Calculations on a surface O atom (bonded to H and Hf, and to Ta of the adsorbate; donating an H bond to O; 0.3 Å above the adsorbate-free surface's top heavy atom) beside intact adsorbed TaF5 on OH-terminated m-HfO2(-111) (terminal OH: 2.3 nm⁻², bridging OH: 2.3 nm⁻²) (coverage = 0.76/nm2) with r2SCAN ΔSCF on r2SCAN+rVV10 geometries (remark: its lab check passed, but had no case like this; partly dissociated, with a bond stretched by over 18%; a bond of the surface opens) yield an EB(O 1s) (adsorbate-free surface E_vac = 0, calibrated to one experimental line) of 536.64 eV, a binding energy offset of the oxygen 1s photoemission peak from the substrate's own peak of 1.44 eV, an initial-state component of the O 1s binding energy shift with respect to the substrate line of 0.52 eV and a final-state contribution to the O 1s core-level shift relative to the substrate peak of 0.92 eV.

With PBEsol ΔSCF on r2SCAN+rVV10 geometries, we obtain for a surface O atom (bonded to Si, and to Si of the adsorbate; level with the adsorbate-free surface's top heavy atom) beside the adsorbed product of the step O-SiH2(NHtBu)* + O3 → O-SiH(NHtBu)(OOOH)* (earlier: SiH2(NHtBu)2 binds at O-H and loses NHtBu as tBuNH2) on α-cristobalite SiO2 (101) with silanol number αOH = 4.9 nm⁻² (single silanols) (coverage = 0.61/nm2) (remark: its lab check passed, but had no case like this; the product may have lower forms) an EB(O 1s) (adsorbate-free surface E_vac = 0, calibrated to one experimental line) of 538.03 eV and a binding energy offset of the oxygen 1s photoemission peak from the substrate's own peak of 0.09 eV.

Calculations on an O atom (bonded to C and Al; accepting an H bond from O; one of 3 alike) of intact adsorbed Al(OiPr)3 on hydroxylated (0001) surface of α-Al2O3 with a bridging OH density of 15.3 nm⁻² (coverage = 0.73/nm2) with r2SCAN ΔSCF on r2SCAN+rVV10 geometries (remark: its lab check passed, but had no case like this) yield an EB(O 1s) (adsorbate-free surface E_vac = 0, calibrated to one experimental line) of 535.58 eV, a binding energy offset of the oxygen 1s photoemission peak from the substrate's own peak of 1.34 eV, an initial-state component of the O 1s binding energy shift with respect to the substrate line of 0.96 eV and a final-state contribution to the O 1s core-level shift relative to the substrate peak of 0.38 eV.

Calculations on an O atom (bonded to C, and to Zr of the surface) of intact adsorbed acetone on clean monoclinic ZrO2(-111) surface (coverage = 0.75/nm2) with HSE06 ΔSCF on r2SCAN+rVV10 geometries (remark: its lab check passed, but had no case like this; a bond of the surface opens) yield an EB(O 1s) (adsorbate-free surface E_vac = 0, calibrated to one experimental line) of 535.63 eV and a binding energy offset of the oxygen 1s photoemission peak from the substrate's own peak of 0.45 eV.

Calculations on an O atom (bonded to H and O, and to Ti of the surface) of intact adsorbed H2O2 on hydroxylated anatase TiO2(001) surface (4.7 terminal OH/nm²) (coverage = 0.78/nm2) with r2SCAN ΔSCF on r2SCAN+rVV10 geometries (remark: the real surface's full reconstruction is left out; less sure, as electrons probably drifted into a level that the hole pulls down) yield an EB(O 1s) (adsorbate-free surface E_vac = 0, calibrated to one experimental line) of 540.24 eV, a binding energy offset of the oxygen 1s photoemission peak from the substrate's own peak of 4.58 eV and a final-state contribution to the O 1s core-level shift relative to the substrate peak of 2.01 eV.

Calculations on an O atom (bonded to H and C, and to Zn of the surface; accepting an H bond from O, donating an H bond to O) of intact adsorbed acetylacetone (enol) on hydroxylated wurtzite ZnO(0001), with 5.6 bridging OH per nm² (coverage 0.92 per nm²) with r2SCAN ΔSCF on r2SCAN+rVV10 geometries (remark: the slab has an unscreened polarization field; the slab's own field lowers the top's lines by roughly 0.2 eV against the substrate's; at best metastable, as a reacted form is lower; a bond of the surface opens) yield an EB(O 1s) (adsorbate-free surface E_vac = 0, calibrated to one experimental line) of 535.53 eV, a binding energy offset of the oxygen 1s photoemission peak from the substrate's own peak of 2.26 eV and an initial-state component of the O 1s binding energy shift with respect to the substrate line of 1.16 eV.